DFT results

At the r2SCAN+rVV10 level, monoclinic Rb2HfTe3 (rubidium hafnium telluride) (space group P21/c, no. 14) shows a density of 5.34 g/cm³, an energy above competing phases of -24 meV/atom and a cohesive energy of 3.82 eV/atom.